- acid-hydrolytic rupture of the Si–N linkage of Si(OH)3-NH2 (a molecular model of silicon nitride) by H3O⁺ in aqueous media, 4 additional explicit water molecules, 1 M etchant, associative mechanism: DLPNO-CCSD(T)/CBS//B3LYP-D4 plus ωB97M-V/SMD solvation (remark: this method missed its lab check; the change with temperature is unreliable; ωB97M-V's Si-N barriers are far below those from measured etch rates) log10 of the Eyring rate per bond in s⁻¹ (80 °C, 1 mol/L of etchant) 7.8, log10 of the Eyring rate per bond in s⁻¹ (160 °C, 1 mol/L of etchant) 8.5
- Si(GeH3)(OH)2–GeH3 + H2O (aqueous Si–Ge cleavage assisted by NH3, SiGe cluster model), 3 additional explicit water molecules, 1 M etchant, associative mechanism: ωB97M-V/C-PCM//B3LYP-D4 (remark: this method missed its lab check; the change with temperature is unreliable; ωB97M-V's barriers for Ge and SiGe are far above those from measured etch rates) log10 of the Eyring rate per bond in s⁻¹ (80 °C, 1 mol/L of etchant) 2.5